With GGA-PBEsol, we obtain for Nb3Mo2Ru (space group P4/mmm) a lowest zone-center optical phonon frequency (negative if imaginary) of 84.92 cm⁻¹, an ab-plane electron-phonon resistivity at 300 K of 13.05 micro-ohm cm, a phonon-limited resistivity along the c axis at 300 K of 20.39 micro-ohm cm, an electron-phonon coupling parameter of 0.573 and an electron mean free path at 300 K of 7.280 nm.

Calculations on MoSi2-type Cr2Al with HSE yield a mean atomic volume of 12.2 Å^3/atom.

With GGA-PBEsol, we obtain for alpha-yttrium fluorosulfide (remark: without LO-TO splitting) a highest-frequency Γ mode without LO–TO splitting of 358 cm⁻¹.

Calculations on D022 TaPd3 (space group I4/mmm, #139) (+3% biaxial strain in (001), no Poisson relaxation) with revTPSS yield a density of electronic states g(E) within roughly 0.2 eV on either side of the Fermi level of 0.387 states/eV per atom, a mean Fermi velocity ⟨v_F⟩ of 5.038 10⁵ m/s, a strain energy E_s of 41.22 meV per atom and a direction-averaged in-plane stress σ_ip (positive for tension) of 13.68 GPa.

With r²SCAN0+SOC, we obtain for rhombohedral ordered Ca2AsBr0.5I0.5 (space group R-3m, #166) (using the Sr4As2BrI cell parameters) a computed minimum direct band gap of 3.152 eV.

Calculations on tetragonal CsZn4BiAs2 (space group P4/mmm, #123) with PET-OMAD-S (machine-learned potential) (remark: without LO-TO splitting) yield a highest-frequency Γ mode without LO–TO splitting of 222 cm⁻¹.

With PBEsol+D3(BJ), we obtain for double perovskite MgLa2GeO6 (+3% [11-20] uniaxial strain) a mean atomic volume of 11.6 Å^3/atom.

With r²SCAN, we obtain for tetragonal AuO (space group P42/mmc, #131) a volumetric mass density of 11.71 g/cm3, a mean nearest-neighbour (NN) spacing of 2.147 Å, a unit-cell parameter a of 3.362 Å, a c-axis lattice parameter of 5.346 Å and a mean distance d_avg of the 4 nearest atoms from the Au site of 2.147 Å.

Calculations on hexagonal NbCuSn (space group P63/mmc, #194) with HISS yield a mean atomic volume of 16.8 Å^3/atom.

With DFT-LDA, we obtain for MgNbRuIr (space group F-43m) (remark: without LO-TO splitting) a highest-frequency Γ mode without LO–TO splitting of 335 cm⁻¹.

Calculations on orthorhombic BeMg4Se3Te2 (space group Imm2, #44) with GGA-PBEsol yield a compression modulus of 47 GPa.

With GGA-PBEsol, we obtain for rhombohedral scandium(III) sulfide (Sc2S3) (space group R-3, #148) (under 1.5 GPa) a low-frequency dielectric constant of 20.5.

With r²SCAN, we obtain for orthorhombic KNa2MgH5 (space group Immm, #71) (remark: without LO-TO splitting) a highest-frequency Γ mode without LO–TO splitting of 1433 cm⁻¹.

Calculations on tetragonal PtPdSn4 (space group P4/mmm, #123) with GGA-PBEsol yield a lowest zone-center optical phonon frequency (negative if imaginary) of 67.74 cm⁻¹.

Calculations on MgHg2ZnO4 (space group Cm) with GGA-PBEsol yield a mean atomic volume of 14.3 Å^3/atom.

With AM05, we obtain for tetragonal ScPt2Cd (space group I-4m2, #119) a density of electronic states g(E) within roughly 0.2 eV on either side of the Fermi level of 0.348 states/eV per atom and a mean Fermi velocity ⟨v_F⟩ of 5.605 10⁵ m/s.

Calculations on rhombohedral FrBe2BO3F2 (space group R32, #155) with M06-SX yield a mean atomic volume of 13.9 Å^3/atom.

Calculations on Sc6Ni2RuIr3 (space group C2/m) with r²SCAN yield a volumetric mass density of 9.070 g/cm3, a mean nearest-neighbour (NN) spacing of 2.754 Å, a unit-cell parameter a of 8.996 Å, a b of 6.428 Å, a c-axis lattice parameter of 7.113 Å and a β angle of the conventional unit cell of 108.6 deg.

Calculations on rhombohedral BeMn3O6 (space group R3, #146) with HSE (remark: without LO-TO splitting) yield a highest-frequency Γ mode without LO–TO splitting of 869 cm⁻¹.

Calculations on rhombohedral SrInB2O6 (space group R-3, #148) with GGA-PBEsol yield a single-crystal elastic constant C33 of 103.0 GPa, a single-crystal elastic constant C44 of 36.95 GPa, a Poisson's ratio from the Hill-averaged bulk and shear moduli of 0.338, a polycrystalline longitudinal sound velocity of 5.828 km s⁻¹, a shear sound speed (polycrystalline) of 2.885 km s⁻¹ and a θ_D from the mean sound velocity of 416.4 K.

With SevenNet-l3i5 (machine-learned potential), we obtain for hexagonal Au5Si (space group P-62m, #189) (remark: doubtful: it relaxed to a cell whose proportions differ from the given one's by over 8%) a lowest zone-center optical phonon frequency (negative if imaginary) of -91.25 cm⁻¹.

With MS2, we obtain for CrAs2 (space group P-6m2) a computed band gap E_g of 0.00 eV.

Calculations on tetragonal NaGaSnS4 (space group I-4, #82) with GGA-PBEsol yield a ΔH_f of -0.71 eV/atom.

With OFR2, we obtain for trigonal ordered Ba0.25Ca0.75Al2 (space group P3m1, #156) a density of electronic states g(E) within roughly 0.4 eV on either side of the Fermi level of 0.462 states/eV per atom.